Task: estimate the GFN1-xTB (tight binding) result for WMoSe₄ (space group P-3m1) (remark: doubtful: it relaxed to a cell whose proportions differ from the given one's by over 8%).
Answer: volume 19.3 Å³/atom

Q: What does EAM (force field) give for Fe2Co3Pt3 (space group P-4m2) (-2.4% uniaxial strain along [001])?
A: The volume is 12.3 Å³/atom.

Q: What does DFT-PBEsol give for TiSiC₂ (space group P3m1)?
A: The volume is 11.6 Å³/atom.

Q: What does DFT-PBEsol give for La2ScAlN4 (space group R3m)?
A: The volume is 13.7 Å³/atom.